Simulation summary

Q: What does HSEsol give for cubic perovskite SrTiO3 (cell parameters taken from BaTiO3)?
A: The calculated E_g is 3.01 eV.
Measurements on unstrained SrTiO3 (Pm-3m) find a band gap of 3.2 eV (298 K).

Q: What does PBEsol give for In5AlP5As (space group P3m1) (+2.4% uniaxial strain along [1-100])?
A: The directionally averaged hole effective mass (harmonic mean) is 0.117 m_e, the ΔE vs. the undeformed cell is 3.954 meV atom⁻¹ and the longitudinal stress in uniaxial tension (+) or compression (−) is 2.136 GPa.